DFT results

[r2SCAN+rVV10] plutonium tetrafluoride (PuF4) (space group Fmmm): density of states effective mass for electrons = 15 m_0, effective conduction band density of states (300 K) = 1.5e+21 cm^-3, energy separation to the next conduction band of the same spin = 0.01 eV, hole effective mass = 7.9 m_0, valence-band density-of-states effective mass = 12 m_0, effective DOS N_v (T = 300 K) = 9.8e+20 cm^-3
[HSE] C20H14Br4N6O6 (space group P-1): theoretical bandgap energy = 2.98 eV
[r²SCAN] PdMgGd (space group P-62m), 155Gd Mössbauer spectrum: Gd Mössbauer isomer shift with respect to a source in SmPd3 = 0.20 mm/s, e²qQ for Gd = 1.55 mm/s, V_zz(Gd) = 3.52 ×10²¹ V/m², Gd-site field-gradient asymmetry parameter = 0.08
[r2SCAN+rVV10] C10H12O3 (space group P-1): average net Bader charge per C atom = 0.25 e, average net Bader charge per H atom = 0.10 e, average net Bader charge per O atom = -1.22 e
[r²SCAN] In2BaGe2 (space group P-3m1): formation enthalpy = -0.45 eV atom⁻¹
[r2SCAN+rVV10] PaY2Cs2Se6 (space group C2/m): magnetization = 0.030 T
[r2SCAN+rVV10] SnGa4Ba4Se12 (space group P-421c): theoretical lowest direct energy gap with spin–orbit effects = 1.80 eV [measured: band gap 2.16 eV (tetragonal)]
[r2SCAN shifted to the HSE06 gap + SOC] Na3Bi2ScTe6 (space group C2/m): long-wavelength refractive index = 3.46, optical dielectric constant = 12.0, refractive index n (λ = 589 nm) = 3.96, birefringence Δn at long wavelengths = 0.588, Δn at 589 nm = 0.718, threshold energy for direct absorption of 1 per micrometer = 1.73 eV
[r²SCAN] Zr4Rb5F21 (space group P21): formation enthalpy = -3.78 eV atom⁻¹
[r²SCAN] Ti5NaSe8 (space group C2/m): average Bader volume of Na = 11.9 Å³, average Bader volume of Ti = 10.3 Å³, average Bader volume of Se = 29.6 Å³
[r2SCAN shifted to the HSE06 gap] Bi2Ni2HfMg (space group I-42d): n(E ⊥ c) at 589 nm = 4.37, n (E ∥ c, λ = 589 nm) = 4.14
[r²SCAN] TaTiCa2N4 (space group P2/m): compression modulus = 202 GPa
[r2SCAN+rVV10 shifted to the HSE06 gap] Cd4SiSe6 (space group Cc): theoretical absorption onset energy minus bandgap = 0.21 eV, threshold energy for direct absorption of 10 per micrometer = 3.53 eV, direct optical absorption coefficient α at λ = 589 nm = 2.5 per μm, ideal solar cell efficiency η (thickness L = 0.5 μm, direct absorption) = 21.0 %
[r²SCAN] IrCo3La2Si4 (space group P-4m2): number of electrons in occupied 5d states per Ir atom = 8.0, mean energy of the filled iridium 5d states measured from the Fermi level = -3.83 eV, number of electrons in occupied 3p states per Si atom = 2.9, mean energy of the filled silicon 3p states measured from the Fermi level = -3.57 eV
[r²SCAN] PbYb2 (space group P63/mmc): L* (CIELAB colour) = 79, CIELAB a* = -5, b* (CIELAB color) = -1, chroma in the CIE L*a*b* colour space = 5
[r²SCAN] Ti4CoIr (space group P4/mmm): shear modulus = 91.5 GPa, Young modulus = 231 GPa, Poisson's ratio σ = 0.26, ρ = 8.25 g cm⁻³, bulk modulus B = 164 GPa, universal anisotropy factor A_U = 0.15